Task: estimate the r²SCAN-L result for SrAl5Ga [P4mm] (remark: doubtful: it includes the strain energy of another functional's geometry).
Answer: energy of mixing from SrGa6 and SrAl6 in the P4/mmm structure -23.14 meV/atom